First-principles data

compound, space group, case, method, remark, computed minimum direct band gap [eV], measured
SiSSe, P3m1, on the lattice of GeSSe, PBE0, -, 2.877, -
orthorhombic K2GeAs2, Ibam, -, DFT (PBE), -, 0.911, -
orthorhombic ordered Sn0.25Si0.25Ge0.5, Fmm2, +1% (001) biaxial strain, LAK, doubtful: the gap is so narrow that the bands may be crossed or inverted, 0.138, -
cubic perovskite AlLaO3, -, -1% (001) biaxial strain, TASK, -, 4.812, "unstrained AlLaO3 (perovskite, R-3c): band gap = 5.6 eV"